Crystal  Symmetry  Case  Method  Remark  Result
Zr$_3$AlC$_2$ MAX phase  No. 194  -  r²SCAN, harmonic  -  r2SCAN frequency of the lowest optical mode at Γ (negative values denote imaginary frequencies) 55 cm^-1; highest zone-centre mode frequency from r²SCAN, neglecting LO–TO splitting 595 cm^-1; lowest wavenumber of the cell-doubling phonons calculated with r2SCAN (negative if imaginary) 35 cm^-1; softest unstable phonon frequency calculated with the r2SCAN functional (negative, or 0 if there is none) 0 cm^-1; r²SCAN maximum phonon frequency ω$_{max}$ 627 cm^-1; ⟨ω$_{ph}$⟩ (r2SCAN) 313 cm^-1
Ag$_{16}$Hg$_7$Ge$_8$NbS$_{32}$  No. 1  -  r2SCAN meta-GGA  -  rigidity modulus 13 GPa; tensile modulus 37 GPa
Ba$_3$(PSe$_4$)(PO$_4$)  No. 2  -  r²SCAN+rVV10  -  mean atomic volume 23 Å³/atom
InSnTe  R-3m  start: HSE06  G0W0 from HSE06  -  lowest direct HSE06+G0W0 bandgap 0.30 eV; minimum direct gap minus fundamental gap (G0W0 on HSE06) 0.00 eV
Cu$_4$Au$_5$  No. 139  (411) facet  r2SCAN meta-GGA  -  γ$_{surf}$ 1.1 J/m2
As2Te2S  R-3m  -  r²SCAN+D4  -  bulk modulus 35 GPa
FeUO$_4$  No. 29  -  r²SCAN+U  the crystal is unstable  reaction energy for O$_2$ evolution 1.58 eV per molecule
InGa$_2$N$_3$  No. 36  (310) facet  band alignment in G0W0 (on r²SCAN's bands)  about 0.4 eV less on a face of like energy  G₀W₀ band-edge margin for HER at pH 7 -0.30 eV; limiting overpotential available for splitting neutral water at the most stable facet from one-shot GW -0.30 eV
AcNiIn  No. 12  -  r2SCAN meta-GGA  -  heat of formation -0.5 eV per atom
K$_5$La$_4$Si$_4$O$_{16}$F  No. 82  -  r2SCAN meta-GGA  -  bulk modulus 92 GPa
AuSiP  No. 160  -  r2SCAN meta-GGA  -  calculated minimum direct band gap 1.29 eV
La$_2$Pt$_3$Ge  No. 166  -  r2SCAN meta-GGA  -  rigidity modulus 50 GPa; tensile modulus 134 GPa
V24Al7BiO72  P-1  -  HSE06 hybrid DFT  -  calculated energy gap including spin-orbit interaction 3.36 eV
MgHf15Si16  Cm  -  r2SCAN meta-GGA  -  mean atomic volume 17 Å³/atom
Hg3Al2Se6  R3  -  r2SCAN meta-GGA  -  heat of formation -0.6 eV per atom
TmRu  No. 221  -  r2SCAN meta-GGA  -  mean atomic volume 18 Å³/atom
Cu$_6$TiMoSe$_8$  No. 111  -  r2SCAN meta-GGA  -  heat of formation -0.5 eV per atom
FeCo6Al5  P-3m1  -  r²SCAN, from the Fermi surface  -  average unscreened plasma frequency 2.99 eV
ZrMo$_2$Al$_4$  No. 139  -  r2SCAN meta-GGA  -  calculated bandgap energy 0.0 eV
Mn$_{11}$Ge$_8$  No. 62  (001) facet  RPBE  -  DFT-RPBE adsorption energy E$_{ad}$ of molecularly adsorbed N$_2$ -0.24 eV
Pd$_6$P  No. 14  (021) facet  r2SCAN meta-GGA  -  work function Φ 5.0 eV
Cs$_3$Bi$_2$I$_6$Br$_3$  No. 164  -  r²SCAN+rVV10  -  heat of formation -1.2 eV per atom
Sm$_3$Ru  No. 62  (010) facet  RPBE  -  E$_{ads}$(H) from RPBE -0.80 eV; E$_{ads}$(N) from RPBE -1.77 eV; DFT-RPBE ΔΔE_ads(H − N) 0.964 eV
InB3O6  C2  (111) surface  r2SCAN meta-GGA  -  γ$_{surf}$ 0.6 J/m2